DFT results

L-Mg2NF was studied in r2SCAN meta-GGA, where its percent change of axes for 1 percent of volume (a) equals 0.21 and its percent change of axes for 1 percent of volume (c) equals 0.59.

VS [P6_3/mmc, no. 194] was studied in r2SCAN meta-GGA, where its percent change of axes for 1 percent of volume (a) equals 0.40 and its percent change of axes for 1 percent of volume (c) equals 0.20.

Within r2SCAN meta-GGA, 3R-CaGe2 [R-3m, no. 166] is found to have a percent change of axes for 1 percent of volume (a) of 0.34 and a percent change of axes for 1 percent of volume (c) of 0.32.

SrNi2Ge2 [I4/mmm, no. 139] was studied in r2SCAN meta-GGA, where its percent change of axes for 1 percent of volume (a) equals 0.23 and its percent change of axes for 1 percent of volume (c) equals 0.54.

Within r2SCAN meta-GGA, β-SiB3 is found to have a percent change of axes for 1 percent of volume (a) of 0.40, a percent change of axes for 1 percent of volume (b) of 0.30 and a percent change of axes for 1 percent of volume (c) of 0.30.

Within r²SCAN+rVV10, Sr4As2O [I4/mmm, no. 139] is found to have a percent change of axes for 1 percent of volume (a) of 0.32 and a percent change of axes for 1 percent of volume (c) of 0.36.

Within r2SCAN meta-GGA, Y3MnAu5 [R-3, no. 148] is found to have a percent change of axes for 1 percent of volume (a) of 0.34 and a percent change of axes for 1 percent of volume (c) of 0.33.

Within r²SCAN+rVV10, Ca5Sb3F [I4/mcm] is found to have a percent change of axes for 1 percent of volume (a) of 0.34 and a percent change of axes for 1 percent of volume (c) of 0.32.

beta-Cu2V2O7 [C2/c, no. 15] was studied in r2SCAN meta-GGA, where its percent change of axes for 1 percent of volume (a) equals 0.72, its percent change of axes for 1 percent of volume (b) equals 0.16 and its percent change of axes for 1 percent of volume (c) equals 0.10.

CaPtSi3 [I4mm, no. 107] was studied in r2SCAN meta-GGA (remark: In frozen waves, with the same functional and other k-points, the mode nearest to the one at 259 cm⁻¹ lies at 270, so that frequency is doubtful), where its percent change of axes for 1 percent of volume (a) equals 0.39 and its percent change of axes for 1 percent of volume (c) equals 0.22.

Within r2SCAN meta-GGA, Mn7Pd9 [I4/mmm, no. 139] is found to have a percent change of axes for 1 percent of volume (a) of 0.39 and a percent change of axes for 1 percent of volume (c) of 0.21.

Within r2SCAN meta-GGA, CuAlTeSe [I2_12_12_1, no. 24] is found to have a percent change of axes for 1 percent of volume (a) of 0.37, a percent change of axes for 1 percent of volume (b) of 0.32 and a percent change of axes for 1 percent of volume (c) of 0.31.